Q: What does LAK on r²SCAN geometries give for an In atom (bonded to 5 O; 3.58 Å from the defect) at an O vacancy (charge +2; the missing O was bonded to 1 In, 1 Ga and 1 Zn; nearest metals Zn at 2.3 Å, In at 3.3 Å, Ga at 3.3 Å and In at 3.6 Å) in amorphous InGaZnO4 of low density (4.75 g/cm³) (remark: such values missed their lab check, which had only other elements; a learned potential made the glass)?
A: The quadrupole coupling C_Q of ¹¹⁵In is 126 MHz.